crystal  space group  system  functional  result
CoICl  I212121  transition: Néel  r2SCAN linear response, Monte Carlo  T_N (linear response) 79 K
K3Sr2IrO6  C2/m, no. 12  -  r2SCAN  calculated smallest direct band-gap energy E_g,dir 0.44 eV
LiNiRuF6  R3, no. 146  -  r2SCAN+rVV10  net spin moment 0.33 μB per atom
chromium tetrafluoride  P21/c, no. 14  -  r2SCAN+U  largest atomic magnetic moment 1.59 μB; μ_0M_s 0.00 T; energy change from FM to the most stable non-FM ordering -2 meV per magnetic atom